Simulation summary

At the r²SCAN+D4 level, antimony tritelluride [P-3c1] shows a formation energy of -0.12 eV/atom. Experimentally, Sb2Te3 (rhombohedral, R-3m) has a formation enthalpy of -0.117 eV/atom (298 K). According to r²SCAN+U, Al2WO6 [P-31m] has a formation energy of -2.84 eV/atom. At the DFT (r2SCAN) level, Pt2SbSn [P2_1/m] shows a formation energy of -0.40 eV/atom. According to r²SCAN+rVV10, Ba2BeF2S2 [Ibam] has a formation energy of -2.85 eV/atom. According to DFT (r2SCAN), Al2Mg6O9 [P-31m] has a formation energy of -3.01 eV/atom. According to DFT (r2SCAN), Lu2Be17 [R-3m] has a formation energy of -0.17 eV/atom. At the DFT (r2SCAN) level, TaNbWOs [F-43m] shows a formation energy of -0.29 eV/atom. According to r²SCAN+rVV10, BaSe4Zn3 [P3_121] has a formation energy of -1.18 eV/atom. At the DFT (r2SCAN) level, GdO6SnTa [P2_1/c] shows a formation energy of -2.92 eV/atom. According to DFT (r2SCAN), Ba35HgO36 [P3m1] has a formation energy of -2.67 eV/atom. At the r²SCAN+rVV10 level, lithium tellurate [P2_1/c] shows a formation energy of -1.71 eV/atom. According to r²SCAN+rVV10, ordered BeSn0.5Si0.5P2 [I-4] has a formation energy of -0.36 eV/atom. At the r²SCAN+U level, Ba4Fe3HgO32S8 [P-3] shows a formation energy of -2.02 eV/atom. At the DFT (r2SCAN) level, O5RbW2 [Pnma] shows a formation energy of -2.04 eV/atom. At the hybrid DFT (HSE06) level, Ca2InTaO6 [P21/c] shows a formation energy of -2.78 eV/atom. At the DFT (r2SCAN) level, LuCuZn2O4 [R-3m] shows a formation energy of -2.09 eV/atom. According to DFT (r2SCAN), Ir2W [Pbcm] has a formation energy of -0.28 eV/atom. According to DFT (r2SCAN), Na2Ba5Mg3H18 [R-3] has a formation energy of -0.47 eV/atom. At the r²SCAN+rVV10 level, Li6MgTe4 [R-3m] shows a formation energy of -1.13 eV/atom. At the DFT (r2SCAN) level, K3AgSn2O6 [P21] shows a formation energy of -1.53 eV/atom. At the DFT (r2SCAN) level, ordered IrGe0.5Si0.5 [P2_1] shows a formation energy of -0.35 eV/atom. At the r²SCAN+rVV10 level, AsS7 [P1] shows a formation energy of -0.02 eV/atom. At the HSE06+D3 level, Ti6PoS14 [R-3] shows a formation energy of -1.19 eV/atom. According to DFT (r2SCAN), O7SrTe2 [Imma] has a formation energy of -1.52 eV/atom.